cadmium zinc titanium selenide CdZnTiSe$_{4}$ (I-4), -1.5% isotropic strain within the (001) plane | PBEsol | m$_{h}$* (harmonic average over directions) 0.662 m0 | strain energy 2.105 meV atom⁻¹ | average in-plane stress (tensile positive) -0.819 GPa
ScInN2 (P4/mmm), +1% uniaxial strain along [110] | PBEsol (remark: doubtful) | m$_{h}$* (harmonic average over directions) 0.585 m0